Simulation summary

model SiOCH: methylated a-SiO2, 2.8 Si-CH3 nm⁻², 1.4 OH nm⁻², reaction O-[C3H9Si]* + Al(iBu)3 → O-Al(iBu)2* + [C3H9Si]iBu (Al(iBu)3 = triisobutylaluminium) at a full inhibitor layer of (dimethylamino)trimethylsilane (bound by SiMe3(NMe2) + H* → SiC3H9* + C2H7N; 0.7 per nm²), 1.45 nm² cell by optB88-vdW//r²SCAN+rVV10 (remark: not checked against measurements; one patch of a glass that a learned potential made; the slab may have a lower form) -> transition-state energy (relative to the separated reactants) 0.78 eV, activation barrier (from the adsorbed state) 1.99 eV, reaction energy (from the separated reactants to the adsorbed products) -1.56 eV, reaction energy (from the separated reactants to the separated products) -0.80 eV
bare Pt(111) surface, MoO2Cl2 adsorbed on a full inhibitor layer of butylphosphonic acid (bound by BuPO3H2 → PC4H10O3* + ½ H2; 4.8 per nm²), less one molecule per cell,, 1.67 nm² cell by rev-vdW-DF2//r²SCAN+rVV10 (remark: not checked against measurements; includes a rearrangement of the surface; the reference layer relaxed to a lower form) -> molecular adsorption energy (negative if bound) -1.45 eV
bare TiN(100) slab, reaction RuCpEt(CO)2 → Ru(C5H5)Et(CO)* + CO* (RuCpEt(CO)2 = dicarbonyl(cyclopentadienyl)(ethyl)ruthenium) at a full inhibitor layer of butanethiol (bound by BuSH → C4H9S* + ½ H2; 5.6 per nm²), 1.78 nm² cell by optB88-vdW//r²SCAN+rVV10 (remark: not checked against measurements; a structure isn't fully relaxed; from a constrained structure, not a true saddle; its electronic state is in doubt; other bonds change too; the reference layer relaxed to a lower form) -> activation barrier (from the adsorbed state) 5.69 eV
Ru(0001) with 1 ML of H in fcc hollow sites, reaction Hf(NMe2)4 → HfC8H24N4(H)* (in which its N bonds to the surface's H, with what it took from the surface in brackets; Hf(NMe2)4 = tetrakis(dimethylamido)hafnium), 1.01 nm² cell, gas at 10 Pa by transition-state theory on rev-vdW-DF2//r²SCAN+rVV10 (remark: this method missed its lab check on sticking probabilities; another reaction may be faster; the product can fall back, so it assumes a further step that takes 1 s) -> log10 of the net rate per site in s⁻¹, ignoring competing reactions (150 °C) -4.4, log10 of the net rate per site in s⁻¹, ignoring competing reactions (250 °C) -6.8, log10 of the net rate per site in s⁻¹, ignoring competing reactions (350 °C) -8.4, log10 of the net rate per site in s⁻¹, ignoring competing reactions (450 °C) -9.5
Cu2O(100) with 5.6 bridging OH per nm² (a model of copper's native oxide), carrying the product of O-H* + Ru(EtCp)(dmpd) → O-Ru(EtCp)* + Hdmpd, reaction Ru(EtCp)* + H2 → RuH* + EtCpH, 1.43 nm² cell by rev-vdW-DF2//r²SCAN+rVV10 (remark: not checked against measurements; the precursor's own reaction is doubtful) -> reaction energy (from the separated reactants to the adsorbed products) 0.03 eV, reaction energy (from the separated reactants to the separated products) 2.68 eV, desorption energy of the gaseous product 2.65 eV
bare Cu(100), tricarbonyl(trimethylenemethane)ruthenium adsorbed on a full inhibitor layer of butanethiol (bound by BuSH → C4H9S* + ½ H2; 5.9 per nm²), 1.01 nm² cell, gas at 10 Pa by transition-state theory on rev-vdW-DF2//r²SCAN+rVV10 (remark: not checked against measurements; with estimated vibrations) -> log10 of the equilibrium fractional coverage by the intact molecule, ignoring reactions (250 °C) -11.7
H-terminated Si0.5Ge0.5(100)-(2×1) (one H per dimer atom), reaction Si-H* + RuO4 → Si-(RuO4·H)*, 1.22 nm² cell, gas at 10 Pa by transition-state theory on HSE06-D3(BJ)//r²SCAN+rVV10 (remark: r2SCAN+rVV10 missed its lab check on sticking probabilities; a lower, reacted state exists; its electronic state is in doubt; one random arrangement of the alloy) -> log10 of the net rate per site in s⁻¹, ignoring competing reactions (150 °C) 3.9, log10 of the net rate per site in s⁻¹, ignoring competing reactions (250 °C) 3.5, log10 of the net rate per site in s⁻¹, ignoring competing reactions (350 °C) 3.2, log10 of the net rate per site in s⁻¹, ignoring competing reactions (450 °C) 3.0
bare W(110), reaction Hf(OiPr)4 → Hf(OiPr)3* + OiPr* (Hf(OiPr)4 = tetraisopropoxohafnium) at a full inhibitor layer of aniline (bound by aniline → C6H6N* + ½ H2; 2.7 per nm²), 1.48 nm² cell by r²SCAN+rVV10 -> Bader charge of the reacting Hf atom at the transition state 2.60 e, Bader charge of the reacting O atom at the transition state -1.21 e